crystal, case, theory, remark, ¹⁷O C_Q [MHz]
amorphous InGaZnO4 generated with a cooling rate of 270 K/ps, "O atom (bonded to 1 In, 1 Ga and 2 Zn; 3.85 Å from the defect) at interstitial H (charge +1; as a hydroxyl; nearest metals Ga at 2.3 Å, Zn at 2.5 Å, Zn at 2.7 Å, In at 2.8 Å and In at 3.5 Å)", LAK on r²SCAN geometries, such values missed their lab check; a learned potential made the glass; includes a lasting rearrangement of the glass, -2.20